Simulation summary

| formula | symmetry | case | method | remark | result |
|---|---|---|---|---|---|
| Hf1 Sn2 Te8 Zr1 | - | 2D sheet, +1.5% biaxial strain in its plane | rSCAN | - | electronic DOS in a window of about ±0.2 eV centered on the Fermi energy 0.221 states/eV per atom |
| Mo1 Sn1 Te4 | P3m1, trigonal | - | LAK | - | electronic DOS in a window of about ±0.2 eV centered on the Fermi energy 0.569 states/eV per atom |
| IrNiSi2 | Pmn21 | - | DFT-r2SCAN | - | electronic DOS in a window of about ±0.2 eV centered on the Fermi energy 0.160 states/eV per atom |
| S4 Ta1 W1 | - | 2D sheet | DFT-PBE | - | electronic DOS in a window of about ±0.2 eV centered on the Fermi energy 0.404 states/eV per atom |
| Mn1 P1 Te2 Zr1 | - | 2D sheet | DFT-PBEsol | - | electronic DOS in a window of about ±0.2 eV centered on the Fermi energy 0.506 states/eV per atom; near-E_F spin polarization -67.87 %; maximum site-projected spin moment 1.773 μ_B |
| Ag1 In1 Sn1 | Cm, monoclinic | - | DFT-PBE | - | electronic DOS in a window of about ±0.2 eV centered on the Fermi energy 0.433 states/eV per atom |
| B1 C2 Sc2 | I4/mmm, tetragonal | - | DFT-PBEsol | - | electronic DOS in a window of about ±0.2 eV centered on the Fermi energy 0.382 states/eV per atom |
| rock-salt VO | Fm-3m | - | DFT-r2SCAN | - | electronic DOS in a window of about ±0.2 eV centered on the Fermi energy 1.178 states/eV per atom; average v_F 4.179 10⁵ m/s |
| TiCoNiSi3 | R3m | +1% biaxial strain in the (0001) plane | DFT-PBE | - | electronic DOS in a window of about ±0.2 eV centered on the Fermi energy 0.470 states/eV per atom; energy relative to the unstrained structure 1.937 meV atom⁻¹; average in-plane stress (tensile positive) 2.484 GPa |
| As1 Ga1 Ni2 | Pmc2_1, orthorhombic | +3% shear strain between [010] and [001] | vdW-DF-C09 | - | electronic DOS in a window of about ±0.2 eV centered on the Fermi energy 0.380 states/eV per atom |
| Ni1 Ti1 Zn2 | Fm-3m, cubic | - | DFT-PBEsol | - | electronic DOS in a window of about ±0.2 eV centered on the Fermi energy 0.511 states/eV per atom; average v_F 2.871 10⁵ m/s |
| hcp Os | - | at 7.5 GPa | DFT (LDA) | - | electronic DOS in a window of about ±0.2 eV centered on the Fermi energy 0.563 states/eV per atom; average v_F 8.371 10⁵ m/s |
| Mg7 Ti1 | P-6m2, hexagonal | +0.75% biaxial strain in the (0001) plane | DFT-PBE | - | electronic DOS in a window of about ±0.2 eV centered on the Fermi energy 0.650 states/eV per atom; near-E_F spin polarization 7.79 %; maximum site-projected spin moment 1.013 μ_B; energy relative to the unstrained structure 0.648 meV atom⁻¹; average in-plane stress (tensile positive) 0.714 GPa |
| CoNi3GeSi3 | Pm | at 3 GPa | PW91 | - | electronic DOS in a window of about ±0.2 eV centered on the Fermi energy 0.268 states/eV per atom |
| Th3Al2 | P4/mbm | - | r2SCAN+SOC | - | electronic DOS in a window of about ±0.2 eV centered on the Fermi energy 1.123 states/eV per atom |
| As1 B1 Ga1 N1 | P3m1, trigonal | at 1.5 GPa | DFT-r2SCAN | - | electronic DOS in a window of about ±0.2 eV centered on the Fermi energy 0.181 states/eV per atom |
| C2 Si1 W1 | P6_3mc, hexagonal | -4.5% uniaxial strain along [0001], other dimensions held | DFT-PBEsol | - | electronic DOS in a window of about ±0.2 eV centered on the Fermi energy 0.466 states/eV per atom |
| Co1 Fe1 Ni1 Pt1 | P2/m, monoclinic | - | DFT (LDA) | - | electronic DOS in a window of about ±0.2 eV centered on the Fermi energy 1.008 states/eV per atom; average v_F 2.988 10⁵ m/s; near-E_F spin polarization -41.26 %; maximum site-projected spin moment 2.715 μ_B |
| Pt2Pd3RuSi3 | Pm | - | revTPSS | - | electronic DOS in a window of about ±0.2 eV centered on the Fermi energy 0.409 states/eV per atom |
| Hf4 N5 Nb1 | I4/mmm, tetragonal | +2.4% biaxial strain in the (100) plane, other dimensions held | revPBE | doubtful | electronic DOS in a window of about ±0.2 eV centered on the Fermi energy 0.348 states/eV per atom |
| TiNbSi4 | F222 | - | DFT-PBE | - | electronic DOS in a window of about ±0.2 eV centered on the Fermi energy 0.254 states/eV per atom |
| In1 Sn1 | Cmme, orthorhombic | at 1.5 GPa | DFT-PBEsol | - | electronic DOS in a window of about ±0.2 eV centered on the Fermi energy 0.468 states/eV per atom; average v_F 10.41 10⁵ m/s |
| CsCl-type LuAu | - | -3% biaxial strain in the (111) plane | DFT (LDA) | - | electronic DOS in a window of about ±0.2 eV centered on the Fermi energy 0.493 states/eV per atom; average v_F 6.901 10⁵ m/s |
| Ag2 Cu1 Sn1 | P2_1/m, monoclinic | +3% biaxial strain in the (001) plane | revPBE | - | electronic DOS in a window of about ±0.2 eV centered on the Fermi energy 0.257 states/eV per atom |
| Hf2 S3 Te1 | P3m1, trigonal | - | optB88-vdW | - | electronic DOS in a window of about ±0.2 eV centered on the Fermi energy 0.377 states/eV per atom |
| B1 Fe1 Ni1 | Ima2, orthorhombic | at 16 GPa | SCAN | - | electronic DOS in a window of about ±0.2 eV centered on the Fermi energy 0.519 states/eV per atom; near-E_F spin polarization -54.36 %; maximum site-projected spin moment 2.358 μ_B |
| Ir1 Mo1 Si4 Ti2 | Pm, monoclinic | -4.5% biaxial strain in the (001) plane | DFT-r2SCAN | doubtful: the average over energy may be far from the value at the Fermi level itself, and can even change the other way | electronic DOS in a window of about ±0.2 eV centered on the Fermi energy 0.422 states/eV per atom |
| Hf1 O6 Pb2 Sr1 | Fm-3m, cubic | - | DFT-PBEsol | - | electronic DOS in a window of about ±0.2 eV centered on the Fermi energy 1.262 states/eV per atom |
| Hf4 N5 Sc1 | I4/m, tetragonal | -1% uniaxial strain along [110] | DFT-PBE | - | electronic DOS in a window of about ±0.2 eV centered on the Fermi energy 0.267 states/eV per atom; energy relative to the unstrained structure 1.629 meV atom⁻¹; uniaxial stress (tension positive) -4.401 GPa |
| Ti2V2Si3Pd | Pm | +2% uniaxial strain along [001] | AM05 | - | electronic DOS in a window of about ±0.2 eV centered on the Fermi energy 0.727 states/eV per atom |
| B4 Hf1 Ti1 | P6/mmm, hexagonal | +3.6% uniaxial strain along [0001] | DFT-PBEsol | - | electronic DOS in a window of about ±0.2 eV centered on the Fermi energy 0.116 states/eV per atom; energy relative to the unstrained structure 14.69 meV atom⁻¹; uniaxial stress (tension positive) 14.39 GPa |
| Co1 Ni1 O4 | - | 2D sheet, +2% uniaxial strain along a shortest lattice vector | DFT-PBE | - | electronic DOS in a window of about ±0.2 eV centered on the Fermi energy 0.429 states/eV per atom; near-E_F spin polarization -92.68 %; maximum site-projected spin moment 0.766 μ_B |